Simulation summary

InGaSe2 [P3m1]
functional: r²SCAN+rVV10
electron effective mass: 0.11 m_e

Cd2ZnSe3 [I-4m2], (001) plane strained biaxially by -2%
functional: DFT-PBE
electron effective mass: 0.06 m_e